Simulation summary

crystal, symmetry, case, method, remark, result
IrO2, P42/mnm, "-3.6% biaxial strain in the (110) plane, other dimensions held", PET-OMAD-S (machine-learned potential), -, E_strain 74.44 meV/atom; average in-plane stress (tensile positive) -34.68 GPa
Cu2InGaSe2S2, Fmm2, -0.75% uniaxial strain along [010], r2SCAN, -, E_strain 0.360 meV/atom; axial stress under uniaxial loading (tensile positive) -0.722 GPa
strontium orthogermanate, "I4/mmm, No. 139", +1.5% (001) biaxial strain, PBEsol, -, E_strain 3.676 meV/atom; average in-plane stress (tensile positive) 3.177 GPa
ordered Cs1.5Rb0.5AuP, "Pm, No. 6", +1.5% (001) biaxial strain, PBEsol, -, E_strain 0.666 meV/atom; average in-plane stress (tensile positive) 0.214 GPa
Mo2TiSi3, Amm2, -0.75% uniaxial strain along [010], MACE-MPA-0 (machine-learned potential), -, E_strain 0.992 meV/atom; axial stress under uniaxial loading (tensile positive) -2.991 GPa
ditantalum pentoxide, "Pmmn, No. 59", -0.8% (100) biaxial strain, r2SCAN, -, E_strain 2.309 meV/atom; average in-plane stress (tensile positive) -2.767 GPa
AlBN2, "P-4m2, No. 115", +0.75% (110) biaxial strain, PBEsol, -, E_strain 1.198 meV/atom; average in-plane stress (tensile positive) 3.318 GPa
β-YPS, "C2/m, No. 12", -0.75% (100) biaxial strain, PBEsol, -, E_strain 0.847 meV/atom; average in-plane stress (tensile positive) -1.398 GPa
full-Heusler HfCo2Ga, -, uniaxial strain ε = -2% along [111], MACE-MPA-0 (machine-learned potential), -, E_strain 5.313 meV/atom; axial stress under uniaxial loading (tensile positive) -6.486 GPa
YFI2, "P6_3/mmc, No. 194", +1.5% (11-20) biaxial strain, rVV10, -, E_strain 2.092 meV/atom; average in-plane stress (tensile positive) 0.757 GPa
stannite-type Cu2HgSnS4, -, -0.75% (001) biaxial strain, PBEsol, -, E_strain 0.537 meV/atom; average in-plane stress (tensile positive) -0.545 GPa
chalcopyrite copper indium ditelluride, -, uniaxial strain ε = -1% along [100], PET-OMAD-S (machine-learned potential), -, E_strain 0.275 meV/atom; axial stress under uniaxial loading (tensile positive) -0.291 GPa
La2Zn2PSbO2, "P4mm, No. 99", uniaxial strain ε = -1.5% along [100], LDA, -, E_strain 1.872 meV/atom; axial stress under uniaxial loading (tensile positive) -2.218 GPa
Y2Ni2Ga, "Immm, No. 71", -0.75% (001) biaxial strain, PET-OMat-S (machine-learned potential), -, E_strain 0.829 meV/atom; average in-plane stress (tensile positive) -0.972 GPa
AuC2N3, "Cmcm, No. 63", +1.2% (001) biaxial strain, r2SCAN+rVV10, -, E_strain 0.483 meV/atom; average in-plane stress (tensile positive) 0.464 GPa
4H-metallic silver, "P6_3/mmc, No. 194", -2% (0001) biaxial strain, GFN1-xTB (tight binding), -, E_strain 6.851 meV/atom; average in-plane stress (tensile positive) -3.042 GPa
CeFeGe3, "I4mm, No. 107", uniaxial strain ε = +2% along [001], r2SCAN, -, E_strain 3.220 meV/atom; axial stress under uniaxial loading (tensile positive) 2.966 GPa
ordered In0.5Al0.5P0.75As0.25, "R3m, No. 160", -1.5% (0001) biaxial strain, PBEsol, -, E_strain 5.089 meV/atom; average in-plane stress (tensile positive) -2.361 GPa
BSiPN4, "R3, No. 146", +4.5% (10-10) biaxial strain, r2SCAN+D4, -, E_strain 68.11 meV/atom; average in-plane stress (tensile positive) 19.68 GPa
Sr3Ga2SnSi, "Imm2, No. 44", strained +2.25% in shear between [001] and [100], PET-OMAD-S (machine-learned potential), -, E_strain 1.154 meV/atom; shear stress σs 0.567 GPa
CaS3, Aea2, "-2.25% biaxial strain in the (001) plane, other dimensions held", PET-OMAD-S (machine-learned potential), -, E_strain 6.789 meV/atom; average in-plane stress (tensile positive) -2.407 GPa
ZnInAsSe, "R3m, No. 160", -0.5% (0001) biaxial strain, PBEsol+D3, -, E_strain 0.475 meV/atom; average in-plane stress (tensile positive) -0.613 GPa
Mg3BN3, P4/mmm, -1% uniaxial strain along [001], PBEsol, -, E_strain 0.946 meV/atom; axial stress under uniaxial loading (tensile positive) -2.558 GPa
Mg4Zn2S4TeSe, Cm, +1.5% shear strain between [001] and [010], LDA, -, E_strain 0.258 meV/atom; shear stress σs 0.244 GPa
LiSb3O4Cl2, "Amm2, No. 38", +2% (100) biaxial strain, AM05, -, E_strain 4.181 meV/atom; average in-plane stress (tensile positive) 2.119 GPa
Zr6PtSb2, "P-62m, No. 189", +1.2% (11-20) biaxial strain, SevenNet-l3i5 (machine-learned potential), -, E_strain 2.173 meV/atom; average in-plane stress (tensile positive) 1.272 GPa
orthorhombic caesium lead bromide, "Pnma, No. 62", "+1.6% [001] uniaxial strain, lateral dimensions fixed", r2SCAN, -, E_strain 0.708 meV/atom; axial stress under uniaxial loading (tensile positive) 0.354 GPa
fluorite-type strontium dichloride, "Fm-3m, No. 225", uniaxial strain ε = -1.6% along [110], rVV10, -, E_strain 0.702 meV/atom; axial stress under uniaxial loading (tensile positive) -0.491 GPa
Ca3MgO4, "Cmmm, No. 65", "+1.6% [001] uniaxial strain, lateral dimensions fixed", PBEsol, -, E_strain 2.196 meV/atom; axial stress under uniaxial loading (tensile positive) 3.448 GPa
RhSn2, "I4/mcm, No. 140", +2% (001) biaxial strain, vdW-DF-cx, doubtful, E_strain 11.07 meV/atom
cubic aluminium antimonide, -, uniaxial strain ε = -1% along [111], PET-OMat-S (machine-learned potential), -, E_strain 0.832 meV/atom; axial stress under uniaxial loading (tensile positive) -0.878 GPa
Cd2MgHg2ZnS6, "Cm, No. 8", -2% (001) biaxial strain, PBEsol, -, E_strain 4.566 meV/atom; average in-plane stress (tensile positive) -1.563 GPa